Computed values

r2SCAN predicts that the (100) surface of CuAl5S8 (F-43m) (remark: may be polar) has a surface energy of 0.52 J/m2.

HSE06 gives tetragonal Ga4Sb2SnTe (I-4, no. 82) a calculated least direct gap of 0.70 eV and a calculated band gap with spin-orbit coupling of 0.47 eV.